Computed values

Formula	Space group	Functional	Formation energy per atom [eV atom⁻¹]
trigonal Ag2ClI	P3m1, no. 156	PET-OMAD-S (machine-learned potential)	-0.34
tetragonal Cs2HfClBr5	I4mm, no. 107	PET-MAD-S 1.6 (machine-learned potential)	-2.10